Simulation summary

| compound | case | method | remark | result |
|---|---|---|---|---|
| a-InGaZnO4 (low density, 5.24 g/cc) | O atom (bonded to 3 In and 1 Zn; 3.51 Å from the defect) at an O vacancy with one H 3.9 Å away (charge -1; as H on metal; the missing O was bonded to 2 In and 1 Ga; the metals nearest to the vacant site are In at 1.6 Å, In at 2.0 Å, In at 2.9 Å, In at 3.5 Å and Ga at 3.5 Å) | LAK on r2SCAN geometries | such values missed their lab check; a learned potential made the glass; metals trap two of the electrons, and in HSE06 such forms are almost never as stable as charge +1 | ¹⁷O quadrupole coupling constant (C_Q) 1.78 MHz |
| amorphous InZnO_x (In/Zn = 2/1) | O atom (bonded to 3 In and 1 Zn; 2.86 Å from the defect) at an O vacancy holding one H (charge +1; as H on metal; the missing O was bonded to 3 In and 1 Zn; nearest metals In at 2.0 Å, Zn at 2.2 Å, In at 2.2 Å, In at 2.7 Å and Zn at 3.3 Å) | HSE06 on r2SCAN geometries | such values missed their lab check; a learned potential made the glass | ¹⁷O quadrupole coupling constant (C_Q) -2.62 MHz |
| amorphous GaZnO_x (Ga/Zn = 5/1) | O atom (bonded to 3 Ga; 2.89 Å from the defect) (the lower in coupling of 2 such) at interstitial H (charge -1; as a hydroxyl; nearest metals Ga at 2.3 Å, Zn at 2.4 Å, Ga at 2.6 Å, Ga at 3.1 Å and Zn at 3.2 Å) | HSE06 on r2SCAN geometries | such values missed their lab check; a learned potential made the glass; metals trap two of the electrons | ¹⁷O quadrupole coupling constant (C_Q) 5.71 MHz |
| amorphous In-Ga-Zn-O (In:Ga:Zn = 1:4:1) | O atom (bonded to 3 Ga; 3.10 Å from the defect) (the higher in coupling of 2 such) at interstitial H (charge -1; as H on metal; nearest metals Ga at 1.7 Å, Ga at 1.8 Å, Ga at 2.6 Å, Zn at 2.7 Å and In at 3.1 Å) | HSE06 on r2SCAN geometries | such values missed their lab check; a learned potential made the glass; usually not the lowest form at this charge | ¹⁷O quadrupole coupling constant (C_Q) 6.36 MHz |
| amorphous In-Ga-Zn-O (In:Ga:Zn = 2:3:1) | O atom (bonded to 1 In, 1 Ga and 1 Zn; to 2 In, 1 Ga and 1 Zn without the defect; 2.61 Å from the defect) at interstitial H (charge -1; as a hydroxyl; nearest metals Zn at 2.4 Å, In at 2.5 Å, In at 2.5 Å, Ga at 2.7 Å and Ga at 2.7 Å) | HSE06 on r2SCAN geometries | such values missed their lab check; a learned potential made the glass; metals trap two of the electrons, and in HSE06 such forms are almost never as stable as charge +1 | ¹⁷O quadrupole coupling constant (C_Q) 4.86 MHz |
| amorphous In-Ga-Zn-O (In:Ga:Zn = 2:1:3) | O atom (bonded to 2 In and 2 Zn; 2.90 Å from the defect) at two interstitial H from a split H2 (charge 0; as one H on metal and a hydroxyl; the metals nearest to either H are Zn at 1.7 Å, Zn at 1.8 Å, Zn at 2.2 Å, In at 2.6 Å and In at 2.8 Å) | LAK on r2SCAN geometries | such values missed their lab check; a learned potential made the glass | ¹⁷O quadrupole coupling constant (C_Q) 1.10 MHz |
| amorphous In-Ga-Zn-O (In:Ga:Zn = 2:1:2) | O atom (bonded to 1 In, 1 Ga and 2 Zn; 2.79 Å from the defect) at interstitial H (charge -1; as H on metal; nearest metals In at 1.8 Å, In at 2.0 Å, Zn at 2.4 Å, Zn at 2.7 Å and In at 3.2 Å) | r²SCAN | such values missed their lab check; a learned potential made the glass; usually not the lowest form at this charge | ¹⁷O quadrupole coupling constant (C_Q) -1.93 MHz; η_Q 0.51 |
| amorphous In-Ga-Zn-O (In:Ga:Zn = 3:2:1) | O atom (bonded to 3 Ga at 1.83 to 1.89 Å), quenched sample no. 5, free of defects | HSE06 on r2SCAN geometries | such values missed their lab check; a learned potential made the glass | ¹⁷O quadrupole coupling constant (C_Q) 5.37 MHz |
| amorphous Ga-Zn oxide (Ga:Zn = 1:1) | O atom (bonded to 1 Ga and 3 Zn; 2.28 Å from the defect) at interstitial H (charge -1; as H on metal; nearest metals Ga at 1.5 Å, Zn at 2.1 Å, Ga at 2.7 Å, Zn at 2.9 Å and Ga at 3.1 Å) | HSE06 on r2SCAN geometries | such values missed their lab check; a learned potential made the glass; usually not the lowest form at this charge; includes a lasting rearrangement of the glass; the sign means little, as η is near 1 | ¹⁷O quadrupole coupling constant (C_Q) 2.31 MHz |
| amorphous In-Ga-Zn-O (In:Ga:Zn = 4:1:1) | O atom (bonded to 3 In and 1 Zn; 3.49 Å from the defect) at an O vacancy (charge +2; the missing O was bonded to 2 In and 1 Zn; nearest metals In at 2.3 Å, Zn at 2.4 Å, In at 2.6 Å, Zn at 2.9 Å and In at 3.1 Å) | LAK on r2SCAN geometries | such values missed their lab check; a learned potential made the glass | ¹⁷O quadrupole coupling constant (C_Q) -0.86 MHz |
| amorphous InGaO_x (In/Ga = 1/2) | O atom (bonded to 1 In and 2 Ga; 2.85 Å from the defect) at an O vacancy (charge 0; the missing O was bonded to 1 In and 2 Ga; nearest metals In at 1.7 Å, Ga at 1.8 Å, Ga at 2.8 Å, Ga at 3.1 Å and In at 3.3 Å) | LAK on r2SCAN geometries | such values missed their lab check; a learned potential made the glass; includes a lasting rearrangement of the glass | ¹⁷O quadrupole coupling constant (C_Q) 4.89 MHz |
| amorphous InZnO_x (In/Zn = 1/5) | O atom (bonded to 4 Zn; 3.05 Å from the defect) at interstitial H (charge -1; as a hydroxyl; nearest metals Zn at 2.5 Å, Zn at 2.6 Å, Zn at 2.6 Å, Zn at 2.7 Å and In at 2.7 Å) | r²SCAN | such values missed their lab check; a learned potential made the glass; it may ionize in a larger cell; metals trap two of the electrons, and in HSE06 such forms are almost never as stable as charge +1; includes a lasting rearrangement of the glass | ¹⁷O quadrupole coupling constant (C_Q) 1.40 MHz; η_Q 0.56 |
| amorphous Ga2O3 | O atom (bonded to 3 Ga; 2.54 Å from the defect) at an O vacancy (charge +2; the missing O was bonded to 4 Ga; nearest metals Ga at 2.0 Å, Ga at 2.1 Å, Ga at 2.5 Å, Ga at 2.7 Å and Ga at 3.1 Å) | LAK on r2SCAN geometries | such values missed their lab check; a learned potential made the glass | ¹⁷O quadrupole coupling constant (C_Q) 6.03 MHz |
| amorphous InGaO_x (In/Ga = 1/5) | O atom (bonded to 3 Ga at 1.82 to 1.92 Å), quenched sample no. 6, free of defects | HSE06 on r2SCAN geometries | such values missed their lab check; a learned potential made the glass | ¹⁷O quadrupole coupling constant (C_Q) 4.20 MHz |
| amorphous InZnO_x (In/Zn = 5/1) | O atom (bonded to 3 In and 1 Zn; to 2 In and 1 Zn without the defect; 3.18 Å from the defect) at interstitial H (charge -1; as a hydroxyl; nearest metals Zn at 2.5 Å, In at 2.7 Å, In at 2.9 Å, In at 2.9 Å and In at 3.1 Å) | r²SCAN | such values missed their lab check; a learned potential made the glass; it may ionize in a larger cell; metals trap two of the electrons, and in HSE06 such forms are almost never as stable as charge +1; includes a lasting rearrangement of the glass | ¹⁷O quadrupole coupling constant (C_Q) 3.12 MHz; η_Q 0.03 |
| amorphous GaZnO_x (Ga/Zn = 1/5) | O atom (bonded to 1 Ga and 3 Zn; 3.49 Å from the defect) at an O vacancy holding one H (charge -1; as H on metal; the missing O was bonded to 1 Ga and 3 Zn; nearest metals Zn at 1.6 Å, Zn at 2.2 Å, Zn at 2.2 Å, Ga at 2.3 Å and Zn at 3.3 Å) | HSE06 on r2SCAN geometries | such values missed their lab check; a learned potential made the glass; it may ionize in a larger cell; metals trap two of the electrons, and in HSE06 such forms are almost never as stable as charge +1; the sign means little, as η is near 1 | ¹⁷O quadrupole coupling constant (C_Q) 2.18 MHz |